Calculated properties

1. C15 Cu₂Mg: LAK elastic stiffness coefficient c33 128 GPa, elastic stiffness coefficient c44 45.2 GPa, elastic stiffness coefficient c66 45.2 GPa [expt.: C44 42.3 GPa]